First-principles data

When Ba4SbOTe (Cmcm) is calculated with HSE06, the theoretical bandgap energy is 0.00 eV.
When SrAuSbSe3 (P21/m) is calculated with HSE06, the theoretical bandgap energy is 0.00 eV.
We ran HSE06 on K2Bi2O5 (P1) and found that its theoretical bandgap energy is 3.25 eV.
We ran HSE06 on Tl2LaHoS4 (P2/m) (remark: 4f levels left out) and found that its theoretical bandgap energy is 2.17 eV.
We ran HSE06 on Mg2PtSn (Cmc21) and found that its theoretical bandgap energy is 0.00 eV.
We ran HSE06 on Tl2MgMnF6 (Fm-3m) and found that its theoretical bandgap energy is 4.82 eV.
When Cu3CoF8 (P1) is calculated with HSE06, the theoretical bandgap energy is 2.89 eV.
When Ni4Zn9 (I-43m) is calculated with r2SCAN, the theoretical bandgap energy is 0.00 eV.
When KNa2MnBr6 (P1) is calculated with HSE06, the theoretical bandgap energy is 1.14 eV.
When TlAg2MnCl6 (P1) is calculated with HSE06, the theoretical bandgap energy is 0.00 eV.
We ran HSE06 on Mn3FeCr2(PO4)6 (P1) and found that its theoretical bandgap energy is 2.76 eV.
When cubic BaF2 (Fm-3m) is calculated with GW (G0W0 from r2SCAN), the theoretical bandgap energy is 10.45 eV. Experiment gives it a band gap of 11.0 eV (cubic fluorite).